Calculated properties

A Si atom (bonded to 2 O at 1.59 Å and 1 Si at 2.31 Å; 0.0 Å from the defect's centre; 1.2 Å into the amorphous SiO2 from the interface) at a Si dangling bond (backed by two O and one Si) (charge +1; 1.2 Å into the amorphous SiO2 from the interface) in a stack of SiO2 on Si(111) was studied in HSE06 (remark: one small model of the interface), where its intrinsic-atomic-orbital (IAO) charge of Si (ground state) equals 1.38 e.

A Si atom (bonded to 4 O at 1.58 to 1.69 Å; 6.6 Å from the defect's centre; 0.9 Å into the amorphous SiO2 from the interface) at an O vacancy with added H (charge +3; 1.4 Å into the amorphous SiO2 from the interface) in a stack of o-phase Hf$_{0.5}$Zr$_{0.5}$O$_{2}$(100) on an amorphous SiO$_{2}$ layer was studied in HSE06 (remark: one small model of the interface; the alloy is an ordered stand-in; includes a wider rearrangement of the stack; atoms move off their sites; the passivant doesn't stay bonded at the defect), where its intrinsic-atomic-orbital (IAO) charge of Si (ground state) equals 1.77 e.